DFT results

Q: What does r²SCAN give for HgWO4 (C2/c)?
A: The Debye average elastic wave velocity (vm) is 2.16 km/s, the maximum sound velocity over all directions is 5.41 km/s, the slowest speed of sound in any crystal direction is 1.60 km/s, the longitudinal acoustic impedance of the polycrystalline aggregate is 34.0 MRayl and the Cahill minimum thermal conductivity κ_min at 300 K is 0.71 W/(m·K).

Task: estimate the r²SCAN+rVV10 result for Sr2Hf3O8 (C2/m).
Answer: Debye average elastic wave velocity (vm) 2.96 km/s, maximum sound velocity over all directions 5.83 km/s, slowest speed of sound in any crystal direction 1.98 km/s, longitudinal acoustic impedance of the polycrystalline aggregate 36.9 MRayl and Cahill minimum thermal conductivity κ_min at 300 K 0.87 W/(m·K)